Sn4HgPt3La2 (P-4m2) was studied in optPBE-vdW, where its V/N equals 24.3 A^3/atom.
ordered TaW0.2Mo0.8 (P4/mmm) was studied in SevenNet-l3i5 (machine-learned potential), where its stiffness matrix element C44 equals 57.26 GPa, its Poisson's ratio (Voigt–Reuss–Hill average) equals 0.394, its v_L (polycrystal) equals 4.639 km/s, its transverse sound velocity v_t of the polycrystalline aggregate equals 1.940 km/s and its θ_D from elastic constants equals 254.3 K.